* FeBiO3 (space group Pm-3m): DFT (PBE) D_calc 8.961 g cm⁻³, nearest-neighbor distance averaged over all atoms 2.095 Å, lattice parameter along the a axis 3.870 Å, avg. NN distance at the Fe site (6 neighbors) 1.935 Å [experimental value: FeBiO3 (R3c): density = 8.31 g/cm³ (polycrystal, pycnometer)]
* B2NAs (space group Amm2): PBE+D3(BJ) D_calc 3.614 g cm⁻³, nearest-neighbor distance averaged over all atoms 1.582 Å, lattice parameter along the a axis 2.909 Å, b-axis lattice constant 6.719 Å, c-axis length 5.197 Å, avg. NN distance at the As site (3 neighbors) 1.901 Å
* CdZnSiTe4 (space group Aem2, No. 39): DFT (PBEsol) D_calc 5.435 g cm⁻³, nearest-neighbor distance averaged over all atoms 2.582 Å, lattice parameter along the a axis 8.879 Å, b-axis lattice constant 8.804 Å, c-axis length 11.20 Å
* TiTaNbNi9 (space group P4mm): DFT (PBE) D_calc 9.594 g cm⁻³, nearest-neighbor distance averaged over all atoms 2.573 Å, lattice parameter along the a axis 3.660 Å, c-axis length 10.98 Å, avg. NN distance at the Ni site (12 neighbors) 2.588 Å